[PET-MAD-S 1.6 (machine-learned potential)] LaNbS4 (P2/c) (remark: without LO-TO splitting): highest optical phonon frequency at Γ = 429 cm⁻¹
[PET-OMat-S (machine-learned potential)] Cs6OTe2 (P-3m1) (remark: without LO-TO splitting): highest optical phonon frequency at Γ = 199 cm⁻¹
[GGA-PBEsol] Zr5In (Cmmm) (remark: without LO-TO splitting): highest optical phonon frequency at Γ = 185 cm⁻¹
[r²SCAN] BaPdGe3 (I4mm), under an applied pressure of 2 GPa (remark: without LO-TO splitting): highest optical phonon frequency at Γ = 210 cm⁻¹
[PET-OMAD-S (machine-learned potential)] Lu10CuAu (I4/mmm) (remark: without LO-TO splitting): highest optical phonon frequency at Γ = 112 cm⁻¹
[MACE-MPA-0 (machine-learned potential)] MgCu2SnTeSe3 (Cm) (remark: without LO-TO splitting): highest optical phonon frequency at Γ = 254 cm⁻¹
[r²SCAN] Si2Ge3C (Imm2), +2.25% shear strain between [010] and [100] (remark: without LO-TO splitting): highest optical phonon frequency at Γ = 651 cm⁻¹
[r²SCAN] LaAgOSe (P4/nmm), +1% uniaxial deformation along [001] (remark: without LO-TO splitting): highest optical phonon frequency at Γ = 438 cm⁻¹